Calculated properties

- rhombohedral AgNaCl2 in R-3m, no. 166: PBE+D3 V/N 22.1 Å³/atom